Computed values

rev-vdW-DF2 gives the reaction CH3C(C)C(CH2)CH3* + O* → CH3C(C)C(CH)CH3* + OH* on Ru(0001) (remark: this method missed its lab check) an activation barrier from the separately adsorbed reactants of 1.44 eV.
RPBE//rev-vdW-DF2 predicts that the reaction Mo(acac)3* + O* → Mo(acac)2* + CH3C(O)2CHC(CH3)O* on Mo(110) (acac: acetylacetonate) (remark: a much lower path may exist; only an estimate, as no saddle converged) has an activation barrier from the separately adsorbed reactants of 1.86 eV.